[r2SCAN+rVV10] B1-phase Zn0.67Mg0.33O with Ga occupying 8.33% of the cation sites and 4.17% of the cation sites vacant for charge compensation, fully relaxed, single Zn26Mg16Ga4O48 SQS: effective coordination number of Zn = 5.9, mean bond length of Zn = 2.119 Å, effective coordination number of Mg = 5.9, mean bond length of Mg = 2.096 Å, effective coordination number of Ga = 5.8, mean bond length of Ga = 2.004 Å
[r²SCAN] 4H-silicon carbide, sulfur-oxygen pair (S_C–O_C), 4H polytype, charge +2, on the C site with 4 Si at 1.89 Å, atom: O with 3 Si at 1.76 to 1.95 Å, part of the defect: Bader charge of O (ground state) = -1.69 e
[GGA-PBEsol] bare W(110), band of the symmetric C-H stretch of CH2 bonded to C and S (one mode per cell) at the reacting site after the step EtSH → SEt* + H* (EtSH dissociates at a bond to H), 1.1 nm² cell (remark: not checked against measurements; the product may have lower forms): infrared intensity (per cell, field normal to the surface) = 0.5 km/mol
[GGA-PBEsol] Mg at the Cu(111)/Ta-terminated rock-salt TaN(111) coincidence interface, one solute atom per 0.72 nm², with TaN strained -2.3% and -2.3% to fit a 13:9 surface-cell match at 13.9° rotation (remark: the same calculation in r2SCAN missed its lab check; an idealized interface, with no sites tried inside the TaN; the partner has distorted; the conductor would break within itself first): Rice-Wang change in the work of separation per solute atom (negative if embrittling) (solute on the TaN fracture surface) = -0.56 eV
[r²SCAN] Si_i point defect near the SiO2-on-Si3N4 interface, 2.3 Å from interface 1 on the a-Si3N4 side, q = +2: 2 N neighbours, q = -2: 1 N + 3 Si neighbours (remark: one site in one model; includes a wider rearrangement of the stack; the defect moves or rebonds away from this site; not converged with the cell's size; the same calculation in HSE06 missed its lab check): transition level above valence band of amorphous Si3N4 (-1/-2) = 2.44 eV
[RPBE on r2SCAN geometries] Ni2Al3 [P-3m1], cobalt diffusion via vacancies, replacing aluminum, with an aluminum-site vacancy as its partner (remark: not checked against measurements; the host rearranges differently round the pair and the lone vacancy; in the lowest pair an atom of Ni has filled the Al vacancy and left its own site empty): solute-vacancy binding energy (positive if they attract) = 0.26 eV
[PBEsol + a Boltzmann size-effect model] TaIr [Pmma], monocrystalline with (110) top facet, current flow along [001], zero surface specularity (remark: not checked against measurements; its bulk resistivity comes from a calculation that missed its lab check; the lattice has imaginary phonons at 295 K in one or more functionals): thin-film resistivity at 295 K (5 nm thick) = 32.6 μΩ cm, thin-film resistivity at 295 K (10 nm thick) = 29.3 μΩ cm, thin-film resistivity at 295 K (20 nm thick) = 27.6 μΩ cm
[r²SCAN] Al0.67Sc0.33N, layered hexagonal, buckling suppressed by constraint, cation-site dopants Mg (4.17%) and Hf (4.17%), fully relaxed, single Al28Sc16Hf2Mg2N48 SQS (remark: not checked against measurements): lattice constant a = 3.465 Å, lattice constant c = 4.321 Å
[r2SCAN with a full core hole] amorphous In-Ga-Zn oxide (In:Ga:Zn = 5:1:6), O atom (neighbours Zn at 1.96 Å (which has 4 O), Zn at 2.00 Å (4 O), In at 2.14 Å (5 O), In at 2.35 Å (6 O)), defect-free, quenched sample 5, 1 eV broadening, energy scale calibrated to ZnO's measured peak (remark: not checked against measurements; a learned potential made the glass): peak cross-section of the O K-edge absorption (1st of 2 peaks) = 0.97 Mb, peak cross-section of the O K-edge absorption (2nd of 2 peaks) = 0.97 Mb
[B3LYP-D4/C-PCM with no outer waters] [Cd(C2H7O7P2)(H2O)4]⁺ in aqueous solution, octahedral, singlet, ligand bound by 1 alcohol OH and 1 phosphoryl O, protonated at coordinated alcohol O and phosphoryl O ×3; ligand, in any protonation state: 1-hydroxyethane-1,1-diphosphonate: highest harmonic wavenumber = 3824 cm-1
[harmonic transition-state theory on optB88-vdW//rev-vdW-DF2] reaction Si(CH3)2(N(C(CH3)(NCH(CH3)2))(CH(CH3)2))* → Si(CH3)(N(C(CH3)(NCH(CH3)2))(CH(CH3)2))* + CH3* on Co(0001) (remark: the same calculation in rev-vdW-DF2 missed its lab check on barriers): log10 of the forward rate constant in s⁻¹ (200 °C) = 3.1, log10 of the forward rate constant in s⁻¹ (300 °C) = 4.7, log10 of the forward rate constant in s⁻¹ (400 °C) = 5.8, log10 of the backward rate constant in s⁻¹ (300 °C, per site at unit coverages) = 2.7
[DFT-LDA] periodic stack of TiO2 and HfO2 (101) layers sharing one rutile lattice, 1 and 3 cation planes in turn, stress-free, space group Pc, the ideal rutile cell's axes, single domain at 0 K and fixed strain (remark: the same calculation in r2SCAN+rVV10 missed its lab check; the cell is polar, so this may be a frozen ferroelectric's response; undoped rutile TiO2 comes out much too soft): lowest principal static permittivity = 31.4, middle principal static permittivity = 35.5, highest principal static permittivity = 39.1
[rev-vdW-DF2] bare CoSi2(111), ending in a Si-Co-Si trilayer, ordered monolayer of the thiol C4H10S (R-SH → RS* + ½ H2, R = butyl), packing density 3.28 molecules/nm², 2 per supercell (remark: this kind of calculation missed its lab check): monolayer thickness (from the uncoated surface's top atom to the molecules', not counting H) = 4.9 Å
[r²SCAN] diamond (carbon), tin-vacancy complex (v_C–Sn_C), N↑ − N↓ equivalent to 2 μB at q = 0 and 1 μB at q = -1 (remark: from an extrapolated curve; such values missed their lab check): relaxation energy (charge -1, from the geometry of charge 0) = 0.02 eV, Huang Rhys factor (charge -1, from the geometry of charge 0) = 0.19
[HSEsol] α-alumina, magnesium-hafnium pair (Mg_Al–Hf_Al), ground-state structure at each charge state q (remark: the supercell may bias an open shell's anisotropy; not checked against measurements): slope of the formation energy with tensile biaxial strain in the (001) plane (charge -1, Fermi level at the valence band top) = -601 meV/%, slope of the formation energy with tensile strain under uniaxial stress along [100] (charge -1, Fermi level at the valence band top) = -212 meV/%
[HSE06 on r2SCAN geometries] amorphous mixed oxide of indium, gallium and zinc in the atomic proportions 2:1:1, Zn atom (bonded to 4 O; 3.38 Å from the defect) at an O vacancy holding one H (charge +1; as H on metal; the missing O was bonded to 1 In and 2 Ga; nearest metals Ga at 1.7 Å, Ga at 2.2 Å, In at 2.3 Å, In at 3.0 Å and Zn at 3.4 Å) (remark: such values missed their lab check; a learned potential made the glass): quadrupole coupling C_Q of ⁶⁷Zn = 23.3 MHz
[r²SCAN] In-Zn-O in the amorphous phase (In:Zn at. ratio 1:1), In atom (bonded to 6 O; 3.60 Å from the defect) at an O vacancy holding two H (charge 0; as two H on metals; the missing O was bonded to 2 In and 2 Zn; nearest metals Zn at 2.0 Å, In at 2.1 Å, Zn at 2.5 Å, In at 2.7 Å and In at 3.4 Å) (remark: such values missed their lab check, which had only other elements; a learned potential made the glass; the structure isn't a minimum in HSE06): quadrupole coupling C_Q of ¹¹⁵In = 205 MHz, field-gradient asymmetry η = 0.39
[HSE] ferroelectric orthorhombic hafnium oxide, oxygen-zirconium pair (O_i–Zr_Hf), charge -1, spin 1/2, about C1 symmetry, nucleus: O with 3 Hf at 2.05 to 2.15 Å, 2.48 Å from the atom with the most spin (remark: this charge is never the stable one; the electron may be partly the host's own): isotropic ¹⁷O hyperfine coupling a = -6.16 MHz, axial ¹⁷O hyperfine coupling b (A∥ = a + 2b) = -5.23 MHz, quadrupole coupling eQVzz/h of ¹⁷O = 2.02 MHz, field-gradient asymmetry η = 0.28, net spin on the atom (in its Voronoi cell) = 0.028 electrons, net s spin on the atom (in its PAW sphere) = 0.001 electrons
[rev-vdW-DF2] hydroxylated (101) face of α-cristobalite SiO2 with 4.9 OH nm⁻² present as single silanols, band of the bend of NH bonded to Mo and N (the lower in wavenumber of 2 such; one mode per cell) at the reacting site after the step O-MoCl4* + N2H4 → O-MoCl3(NHNH2)* + HCl (earlier: MoCl5 binds at O-H and loses Cl as HCl), cell area 1.6 nm² (remark: not checked against measurements; the product may have lower forms): infrared intensity (per cell, field normal to the surface) = 27 km/mol
[RPBE on r2SCAN geometries] zirconium disilicide [Cmcm], Cd solute, rich limits from the elemental reference phases or the onset of spontaneous vacancy formation, neglecting secondary compound phases (remark: the same calculation in r2SCAN missed its lab check): equilibrium activation energy of diffusion by Si vacancies, from its most stable site (Zr-rich) = 1.20 eV, equilibrium activation energy of diffusion by Si vacancies, from its most stable site (Si-rich) = 2.03 eV
[r²SCAN] amorphous mixed oxide of indium, gallium and zinc in the atomic proportions 4:1:1, O atom (bonded to 4 In; to 3 In without the defect; 2.55 Å from the defect) at interstitial H (charge -1; as a hydroxyl; nearest metals Zn at 2.3 Å, In at 2.6 Å, In at 2.6 Å, Zn at 2.9 Å and In at 3.0 Å) (remark: such values missed their lab check; a learned potential made the glass; it may ionize in a larger cell; metals trap two of the electrons, and in HSE06 such forms are almost never as stable as charge +1): quadrupole coupling C_Q of ¹⁷O = 2.90 MHz, field-gradient asymmetry η = 0.46
[HSE06-D3(BJ)//r2SCAN+rVV10] GaN(10-10) surface with one NH2 bonded to each topmost Ga atom and one H to each topmost N atom, reaction N-GaMe2* + NH3 + NH3 → N-GaMe(NH2)* + CH4 + NH3 (co-reactant's ligand exchange; following N-H* + GaMe3 → N-GaMe2* + CH4; the grafted Ga is bonded to one N and one NH2 of the surface), 0.99 nm² supercell (remark: r2SCAN+rVV10 missed its lab check on barriers; a higher saddle may lie on the way; a lower path may exist): activation barrier (from the adsorbed state) = 2.52 eV, transition-state energy (relative to the separated reactants) = 1.57 eV, reverse barrier (from the adsorbed products) = 2.29 eV
[r2SCAN+rVV10] wurtzite GaN with 33.3% Nd on the cation sublattice, zero external stress, random alloy modelled by one Ga32Nd16N48 SQS, no domain walls (remark: not checked against measurements): elastic constant C11 = 199 GPa, elastic constant C12 = 112 GPa, elastic constant C13 = 110 GPa, elastic constant C33 = 225 GPa, elastic constant C44 = 45 GPa
[r2SCAN+rVV10 with HSE06 band edges] rhombohedral Bi2Te3 [R-3m], Na on Bi's site, with the pure elements as reservoirs (remark: not checked against measurements): formation energy with Fermi level in mid gap = -0.81 eV, most stable charge with Fermi level in mid gap = -2 e
[r²SCAN] amorphous InGaZnO4 of low density (4.75 g/cm³), Zn atom (bonded to 3 O and 1 H; to 4 O without the defect; 1.87 Å from the defect) at an O vacancy holding two H (charge 0; as two H on metals; the missing O was bonded to 1 In and 3 Zn; nearest metals Zn at 1.8 Å, In at 1.9 Å, Zn at 2.0 Å, Zn at 3.2 Å and Zn at 3.2 Å) (remark: not checked against measurements; a learned potential made the glass; includes a lasting rearrangement of the glass; with the core hole its sign may differ): initial-state Zn 1s binding-energy shift (relative to its element's mean in the defect-free film) = 0.94 eV, initial-state Zn 1s binding-energy shift (relative to the same atom without the defect) = 0.72 eV
[r2SCAN with a full core hole] amorphous mixed oxide of indium, gallium and zinc in the atomic proportions 1:1:2, O atom (neighbours Ga at 1.86 Å (which has 4 O), In at 2.07 Å (6 O), In at 2.09 Å (5 O)), pristine, quenched model 8, 1 eV broadening, energies calibrated against the measured ZnO peak (remark: such values missed their lab check; a learned potential made the glass): onset of the O K-edge absorption (where the cross-section reaches 0.25 Mb) = 531.87 eV, centroid of the O K-edge absorption (over 528 to 548 eV) = 538.60 eV, peak energy of the O K-edge absorption (1st of 3 peaks) = 534.0 eV, peak energy of the O K-edge absorption (2nd of 3 peaks) = 538.8 eV, peak energy of the O K-edge absorption (3rd of 3 peaks) = 541.7 eV
[PBE0-D3(BJ)/SMD//B3LYP-D4] wet-chemical oxidation of the Si-H bond of SiH3-H by H2O2 with added HF in aqueous solution, 3 additional explicit water molecules, 1 M preassociated etchant, single-step oxidation (remark: this method missed its lab check): Gibbs energy barrier at 25 °C (largest rise from the reactants or any minimum reached first) = 125.6 kJ/mol, log10 of the Eyring rate per bond in s⁻¹ (25 °C, 1 mol/L of preassociated etchant) = -9.2
[RPBE on r2SCAN+rVV10 geometries] ferroelectric Pca2_1 Hf0.5Zr0.5O2(001) film sandwiched between Mo(110) electrodes under short-circuit conditions, thickness 8 cation layers, ordered alloy, bcc-Mo strained to the film's in-plane lattice, single domain, abrupt interfaces, cubic fluorite as the polarization reference, top interface enriched by 1/2 N per outermost cation, polarization pointing up (remark: not checked against measurements): out-of-plane electric field in the film (negative if it opposes the polarization) = 0.8 MV/cm
[r²SCAN] Mn substituted for Mo at the coincidence interface of tetragonal MoSi2(110) and the Ti(0001) surface, 1 solute per 0.71 nm², 4:9 surface unit cell match, twist angle 0.1°, Ti strain 2.8% and 2.5% (remark: this method missed its lab check; an idealized interface, with no sites tried inside the Ti; the conductor would break within itself first): Rice-Wang change in the work of separation per solute atom (negative if embrittling) (solute on the MoSi2 fracture surface) = -0.57 eV, change in the work of separation per area (solute on the MoSi2 fracture surface) = -0.13 J/m²
[DFT-LDA] (111)-stacked superlattice of perovskite-structured SrTiO3 and CaZrO3, 2/2 cation-layer sequence, fully relaxed, R3 symmetry, pseudocubic axes in ascending order a ≤ b ≤ c (remark: the same calculation in r2SCAN+rVV10 missed its lab check; the cell is polar, so this may be a frozen ferroelectric's response; omits the quantum motion that keeps real SrTiO3 non-polar): soft-mode share of the ionic permittivity along b = 0.19, soft-mode share of the ionic permittivity along c = 0.19
[PBEsol on HSE06 geometries] diamond cubic silicon [Fd-3m], sulfur-gold pair (S_Si–Au_Si), charge +1, spin 1, about C3v symmetry, nucleus: Si with 4 Si at 2.35 to 2.36 Å, 5.9 Å from the atom with the most spin, mean of 3 alike (remark: the ground state is unsure; the isotropic part lacks core polarization): isotropic ²⁹Si hyperfine coupling a = -5.16 MHz, axial ²⁹Si hyperfine coupling b (A∥ = a + 2b) = -1.44 MHz
[CCSD(T)//ωB97X-D3(BJ)] the gas-phase insertion InF3 + GeH2 → In(GeH2F)F2: reaction enthalpy at 298 K = -238.1 kJ/mol